Lu$_2$TeS in P6$_3$/mmc; PBEsol; density of states within about 0.2 eV of the Fermi level: 0.225 states/eV per atom; shear modulus (Hill average): 50.15 GPa; Young's modulus (Hill average): 127.0 GPa; energy relative to the R-3m structure: -55.41 meV/atom; Poisson's ratio (Hill average): 0.266; longitudinal speed of sound in a polycrystal: 4.049 km/s
barium gallium aluminum germanide (Ba$_2$Ga$_3$Al$_4$Ge) in P-4m2; vdW-DF-cx; density of states within about 0.2 eV of the Fermi level: 0.228 states/eV per atom
Ga2As2Se3Te3 in P2/m, +0.5% uniaxial strain along [010]; HSE06; density of states within about 0.2 eV of the Fermi level: 0.240 states/eV per atom
Y2InC in P63/mmc; r2SCAN+SOC; density of states within about 0.2 eV of the Fermi level: 0.676 states/eV per atom